Simulation summary

With RPBE, we obtain for Mn replacing Si at the (111) twin boundary in NiSi with the MnP structure (1 solute atom per 1.14 nm²) (remark: not checked against measurements) a segregation energy from a substitutional site in bulk NiSi (negative if bound) (most stable site) of -0.03 eV.
Calculations on C substituting for Si at the coincidence interface of Pnma NiSi(010) with two sheets of graphene (one solute in every 1.13 nm², 4:21 surface cells coincident, 12.6° twist, graphene lattice strained by 2.4% and 1%) with r²SCAN+rVV10 (remark: not checked against measurements; an idealized interface, with no sites tried inside the graphene; a lower, rearranged form isn't counted; the solute relaxes over 1 Å off that site) yield a segregation energy from a substitutional site in bulk NiSi (negative if bound) (most stable site) of -1.54 eV.